Simulation summary

Ag2SiO3 (silver metasilicate) (P212121), valence-band holes by HSE06 with spin–orbit coupling => 900 K Seebeck coefficient when doped to 1e+18 carriers per cubic centimeter 769 μV K⁻¹, 900 K Seebeck coefficient when doped to 1e+19 carriers per cubic centimeter 571 μV K⁻¹, 900 K Seebeck coefficient when doped to 1e+20 carriers per cubic centimeter 374 μV K⁻¹, 900 K Seebeck coefficient when doped to 1e+21 carriers per cubic centimeter 187 μV K⁻¹
cubic double perovskite Ba2BiTaO6, valence-band holes by HSE06 with spin–orbit coupling => 900 K Seebeck coefficient when doped to 1e+18 carriers per cubic centimeter 634 μV K⁻¹, 900 K Seebeck coefficient when doped to 1e+19 carriers per cubic centimeter 436 μV K⁻¹, 900 K Seebeck coefficient when doped to 1e+20 carriers per cubic centimeter 246 μV K⁻¹, 900 K Seebeck coefficient when doped to 1e+21 carriers per cubic centimeter 101 μV K⁻¹
YTe2 (P4/nmm), electron carriers by r2SCAN with spin–orbit coupling (remark: The undoped crystal's own electrons and holes change the coefficient by 10 μV/K or more up to 10²¹ per cm³ at 300 K, up to 10²¹ at 600 K and up to 10²¹ at 900 K, and the second set's often at heavier doping and lower temperature too. Those values, of which some even have their sign reversed, hang on the overlap, and on giving electrons and holes the same relaxation time. r2SCAN can close a real gap) => 900 K Seebeck coefficient when doped to 1e+18 carriers per cubic centimeter 2 μV K⁻¹, 900 K Seebeck coefficient when doped to 1e+19 carriers per cubic centimeter 2 μV K⁻¹, 900 K Seebeck coefficient when doped to 1e+20 carriers per cubic centimeter 2 μV K⁻¹, 900 K Seebeck coefficient when doped to 1e+21 carriers per cubic centimeter 2 μV K⁻¹
InSnF3 (Cm), valence-band holes by HSE06 with spin–orbit coupling => 900 K Seebeck coefficient when doped to 1e+18 carriers per cubic centimeter 620 μV K⁻¹, 900 K Seebeck coefficient when doped to 1e+19 carriers per cubic centimeter 422 μV K⁻¹, 900 K Seebeck coefficient when doped to 1e+20 carriers per cubic centimeter 231 μV K⁻¹, 900 K Seebeck coefficient when doped to 1e+21 carriers per cubic centimeter 84 μV K⁻¹
TiGeO4 (P21/c), electron carriers by HSE06 with spin–orbit coupling => 900 K Seebeck coefficient when doped to 1e+18 carriers per cubic centimeter -723 μV K⁻¹, 900 K Seebeck coefficient when doped to 1e+19 carriers per cubic centimeter -525 μV K⁻¹, 900 K Seebeck coefficient when doped to 1e+20 carriers per cubic centimeter -332 μV K⁻¹, 900 K Seebeck coefficient when doped to 1e+21 carriers per cubic centimeter -174 μV K⁻¹
Cd2SnSiAs4 (I-4), valence-band holes by r2SCAN with spin–orbit coupling (remark: The undoped crystal's own electrons and holes change the coefficient by 10 μV/K or more up to 10¹⁸ per cm³ at 600 K and up to 10¹⁹ at 900 K, and the second set's often at heavier doping and lower temperature too. Those values hang on the gap, and on giving electrons and holes the same relaxation time. r2SCAN usually makes a gap too narrow. HSE06 gives these bands a gap of 0.89 eV) => 900 K Seebeck coefficient when doped to 1e+18 carriers per cubic centimeter 35 μV K⁻¹, 900 K Seebeck coefficient when doped to 1e+19 carriers per cubic centimeter 450 μV K⁻¹, 900 K Seebeck coefficient when doped to 1e+20 carriers per cubic centimeter 282 μV K⁻¹, 900 K Seebeck coefficient when doped to 1e+21 carriers per cubic centimeter 125 μV K⁻¹
half-Heusler LiAlGe, electron carriers by HSE06 with spin–orbit coupling => 900 K Seebeck coefficient when doped to 1e+18 carriers per cubic centimeter -11 μV K⁻¹, 900 K Seebeck coefficient when doped to 1e+19 carriers per cubic centimeter -180 μV K⁻¹, 900 K Seebeck coefficient when doped to 1e+20 carriers per cubic centimeter -186 μV K⁻¹, 900 K Seebeck coefficient when doped to 1e+21 carriers per cubic centimeter -67 μV K⁻¹
SrCaSn (Pnma), valence-band holes by HSE06 with spin–orbit coupling => 900 K Seebeck coefficient when doped to 1e+18 carriers per cubic centimeter -59 μV K⁻¹, 900 K Seebeck coefficient when doped to 1e+19 carriers per cubic centimeter 368 μV K⁻¹, 900 K Seebeck coefficient when doped to 1e+20 carriers per cubic centimeter 229 μV K⁻¹, 900 K Seebeck coefficient when doped to 1e+21 carriers per cubic centimeter 91 μV K⁻¹